- PdSe2 (Pa-3), at 300 K: DFT (r2SCAN) median free path (heat carriers) 7.0 nm, median speed (heat carriers) 1.8 km/s, median lifetime (heat carriers) 4.0 ps